{"formula": "N2 O3 Zr3", "sg": "Cm, No. 8", "case": "electron carriers", "xc": "HSE06 with spin–orbit coupling", "Seebeck coefficient α for a doping density of 1e+18/cm³ at room temperature [μV K⁻¹]": -564, "Seebeck coefficient α for a doping density of 1e+19/cm³ at room temperature [μV K⁻¹]": -366, "Seebeck coefficient α for a doping density of 1e+20/cm³ at room temperature [μV K⁻¹]": -180, "Seebeck coefficient α for a doping density of 1e+21/cm³ at room temperature [μV K⁻¹]": -40}
{"formula": "C1 Lu3 Tl1", "sg": "Pm-3m, No. 221", "case": "p-type conduction", "xc": "HSE06 with spin–orbit coupling", "Seebeck coefficient α for a doping density of 1e+18/cm³ at room temperature [μV K⁻¹]": -58, "Seebeck coefficient α for a doping density of 1e+19/cm³ at room temperature [μV K⁻¹]": -53, "Seebeck coefficient α for a doping density of 1e+20/cm³ at room temperature [μV K⁻¹]": 32, "Seebeck coefficient α for a doping density of 1e+21/cm³ at room temperature [μV K⁻¹]": 37}